{"formula": "monoclinic TlBS₃", "sg": "P2₁/c, no. 14", "xc": "DFT (r2SCAN)", "hole eff. mass (11° from a) [m_e]": 0.96, "hole effective mass along b [m_e]": 2.1, "effective hole mass along a direction tilted 11° from the normal to the a–b plane [m_e]": 2.9}
{"formula": "monoclinic CsAgBeCl₄", "sg": "P2₁/m, no. 11", "xc": "r²SCAN+rVV10", "a-axis hole effective mass [m_e]": 0.95, "hole effective mass along b [m_e]": 5.5}
{"formula": "monoclinic Na₂FeAlSi₄O₁₂", "sg": "C2, no. 5", "xc": "r²SCAN+U", "hole effective mass along b [m_e]": 2.3, "a-axis hole effective mass [m_e]": 7.2}
{"formula": "monoclinic BaPd(SO₄)₂", "sg": "C2/m, no. 12", "xc": "DFT (r2SCAN)", "hole effective mass along b [m_e]": 1.9}